DFT results

| Formula | Space group | System | Theory | Remark | Quadrupole coupling constant eQV_zz/h for titanium-47 [MHz] | Quadrupole asymmetry parameter |
|---|---|---|---|---|---|---|
| rutile TiO2 | P42/mnm | Ir on Ti's site, charge +3, spin 1, about D2h symmetry, nucleus: Ti with 6 O at 1.91 to 2.09 Å, 3.65 Å from the atom with the most spin, mean of 4 alike | HSE | not checked against measurements; the ground state is unsure | -23.4 | 0.89 |
| antiferrodistortive SrTiO3 | - | nickel replacing titanium (NiTi), charge -1, spin 1/2, about C1 symmetry, nucleus: Ti with 6 O at 1.89 to 2.04 Å, 3.89 Å from the atom with the most spin | HSE | not checked against measurements; some of the distortion may be the host's own; the sign means little, as η is near 1 | 4.24 | 0.95 |